First-principles data

native oxide of molybdenum, modeled as amorphous MoO₃ with 4.1 OH per nm², MoO2Br2 adsorbed, 1.46 nm² surface unit cell
functional: rev-vdW-DF2//r²SCAN+rVV10
remark: not checked against measurements; one patch of a glass that a learned potential made
molecular adsorption energy (negative if bound): -0.80 eV

methylated amorphous SiO2 (a model of SiOCH), with 2.8 Si-CH3 and 1.4 OH per nm², pinacolborane adsorbed, 1.45 nm² cell
functional: rev-vdW-DF2//r²SCAN+rVV10
remark: not checked against measurements; one patch of a glass that a learned potential made; the slab may have a lower form
molecular adsorption energy (negative if bound): -0.71 eV

clean W(110), bis(tert-butylimido)bis(dimethylamido)molybdenum adsorbed on a full inhibitor layer of aniline (bound by aniline → C6H6N* + ½ H2; 2.0 per nm²), 1.48 nm² surface unit cell
functional: rev-vdW-DF2//r²SCAN+rVV10
remark: not checked against measurements
molecular adsorption energy (negative if bound): -0.96 eV

a-Al₂O₃ (7.2 OH/nm²), W(CO)6 adsorbed, 1.11 nm² surface unit cell
functional: optB88-vdW//r²SCAN+rVV10
remark: not checked against measurements; includes a surface proton's move; one patch of a glass that a learned potential made; the slab has a lower form
molecular adsorption energy (negative if bound): -0.86 eV

clean Cu(111), HfCl4 adsorbed on a full inhibitor layer of hexanethiol (bound by HexSH → C6H13S* + ½ H2; 6.1 per nm²), 1.48 nm² surface unit cell
functional: r²SCAN+rVV10
remark: not checked against measurements
molecular adsorption energy (negative if bound): -0.30 eV

dimerized Si(100)-(2×1) surface saturated with one H atom per dimer atom, MoO2Cl2 adsorbed, 1.18 nm² surface unit cell
functional: HSE06-D3(BJ)//r²SCAN+rVV10
remark: not checked against measurements; a lower, reacted state exists
molecular adsorption energy (negative if bound): -0.64 eV

clean Mo(110), MoCl5 adsorbed on a full inhibitor layer of 1-octanethiol (bound by OctSH → C8H17S* + ½ H2; 5.9 per nm²), less one molecule per cell,, 1.54 nm² surface unit cell
functional: rev-vdW-DF2//r²SCAN+rVV10
remark: not checked against measurements; it binds more strongly between the inhibitors; the adsorbed precursor is ionized, so this holds only at about one per cell; the reference layer relaxed to a lower form
molecular adsorption energy (negative if bound): -1.22 eV

hydroxylated m-ZrO₂(1̄11), bridging OH coverage 4.5 nm⁻², bis(ethylbenzene)molybdenum adsorbed, 1.33 nm² surface unit cell
functional: ωB97M-V//r²SCAN+rVV10
remark: not checked against measurements
molecular adsorption energy (negative if bound): -1.32 eV

(0001) surface of wurtzite CoO bearing 5.7 bridging OH groups per square nanometre, representing cobalt native oxide, tetrakis(dimethylamido)hafnium adsorbed on a full inhibitor layer of butanethiol (bound by BuSH + OH* → C4H9S* + H2O; 5.7 per nm²), 1.40 nm² surface unit cell
functional: HSE06-D3(BJ)//r²SCAN+rVV10
remark: not checked against measurements
molecular adsorption energy (negative if bound): -0.53 eV

clean Ru(0001), tetrakis(dimethylamido)hafnium adsorbed on a full inhibitor layer of ethanethiol (bound by EtSH → C2H5S* + ½ H2; 6.3 per nm²), less one molecule per cell,, 1.57 nm² surface unit cell
functional: optB88-vdW//r²SCAN+rVV10
remark: not checked against measurements
molecular adsorption energy (negative if bound): -0.82 eV

NH₂/NH-terminated amorphous Si₃N₄ (4.3 NH₂/nm², 4.3 NH/nm²), CF3COOH adsorbed, 1.16 nm² surface unit cell
functional: optB88-vdW//r²SCAN+rVV10
remark: not checked against measurements; one patch of a glass that a learned potential made; the slab has a lower form
molecular adsorption energy (negative if bound): -0.99 eV

a-HfO₂ (6.7 OH/nm²), acetic acid adsorbed, 1.19 nm² surface unit cell
functional: optB88-vdW//r²SCAN+rVV10
remark: not checked against measurements; one patch of a glass that a learned potential made
molecular adsorption energy (negative if bound): -1.29 eV